Simulation summary

When the B_i defect in galena (lead sulphide) is calculated with hybrid DFT (HSE06), the distance from the B atom to its nearest neighbour, S (charge +3) is 1.96 Å and the distance from the B atom to its nearest neighbour, S (charge +1) is 1.90 Å.